Calculated properties

1. CuAg4S2 in R-3m: DFT (LDA) (remark: doubtful: the average over energy may be far from the value at the Fermi level itself, and can even change the other way) DOS within ~0.2 eV of EF 0.337 states/eV per atom
2. AgCdTi4 in Pmmn: DFT-r2SCAN atomic volume 18 Å³ per atom
3. ScInS2, (11-20) film, about 7 Å thick (on the ordered crystal's own axes), with Se for the outermost S: HSEsol theoretical bandgap 1.7 eV
4. Al3RhSc3Si2 in P-62m, (10-10)-oriented surface, t_film = 5.7 Å: vdW-DF3-opt2 WF 3.8 eV
5. AlTi2N MAX phase: DFT-HSE06 theoretical bandgap 0.0 eV; vs observed: band gap = 0 eV (MAX phase, a metal, no gap)
6. PtFeSb6 in C2/m, nickel on the platinum site (Ni_{Pt}), substituted fraction x = 1/4: MS1 theoretical occupied-unoccupied gap 0.052 eV
7. BiIn3Sb2Te9 in Cm, sheet, 2 layers: BEEF-vdW (remark: doubtful) electron affinity χ 5.1 eV
8. Ru5Mo2 in R-3m, (11-20)-oriented surface, t_film = 4.0 Å: PET-OMat-S (machine-learned potential) surface formation energy 2.5 J/m2
9. In2Po5 in C2/m, 2D slab, 2 ML: HSE06+D3 theoretical bandgap 1.1 eV
10. In4AlPAs4 in I-4m2, (100) surface, 8.4 Å film: DFT (LDA) (remark: doubtful: it includes the strain energy of another functional's geometry) surface formation energy 0.7 J/m2
11. GaLa4Sb in C2/c, (100)-oriented surface, t_film = 4.1 Å: DFT-r2SCAN average nearest-neighbor distance 3.020 Å, vertical distance between the film's topmost and bottommost nuclei 2.765 Å, shortest nearest-neighbor distance 2.812 Å
12. InGa3P3As in R3m, (11-20) surface, 7.9 Å film: HISS electron affinity χ 3.8 eV
13. Ni5GeS2 in I4/mmm: rVV10 atomic volume 14 Å³ per atom
14. Al3AgNiCo in I4/mmm: PBEsol+SOC (remark: doubtful: it includes the strain energy of another functional's geometry) ΔE_mix vs. P4/mmm Co2AgAl3 and P4/mmm Ni2AgAl3 14.17 meV/atom
15. Al3BP3As in Pmm2: DFT (LDA) (remark: doubtful: it includes the strain energy of another functional's geometry) formation enthalpy -0.3 eV per atom
16. beta-Al9Mn3Si, lead on the aluminum site (Pb_{Al}) (13-fold site), substituted fraction x = 1/18: DFT-r2SCAN (remark: doubtful) net magnetic moment of the simulation cell (spin only) 10.94 Bohr magnetons
17. Ge2O3 in R-3, 2D slab, 1 ML: DFT (LDA) directionally averaged hole effective mass (harmonic mean) 1.237 m₀
18. Rh3Al2Pt22 in P1, close pair: optPBE-vdW DOS within ~0.4 eV of EF 1.198 states/eV per atom
19. CuNb8 in Fmmm: DFT-r2SCAN lattice parameter a 4.583 Å, b-axis length 9.943 Å, cell parameter along the c axis 13.74 Å, theoretical density 8.558 g/cm^3, average nearest-neighbor distance 2.774 Å, average bond length from Cu to its 8 closest atoms 2.794 Å
20. GaCoRhNb in I-4m2, tin on the gallium site (Sn_{Ga}), doped with 20% tin: HISS DOS within ~0.4 eV of EF 0.322 states/eV per atom
21. HfZrB4 in P6/mmm: DFT-r2SCAN formation enthalpy -1.1 eV per atom
22. Zn3CdS3Te in Cm, neutral missing zinc atom (v_{Zn}) (site 1 of 3), simulation box of 32 atoms: DFT-HSE06 theoretical widest DOS gap near the Fermi level EF 1.595 eV, theoretical occupied-unoccupied gap 0.000 eV
23. Zn4Cd2STe5 in P1, aluminum on the zinc site (Al_{Zn}) (site 2 of 4), substituted fraction x = 1/8: PET-OMAD-S (machine-learned potential) energy of substitution 0.4 eV
24. MnIr3 in Pm-3m: MACE-MPA-0 (machine-learned potential) atomic volume 14 Å³ per atom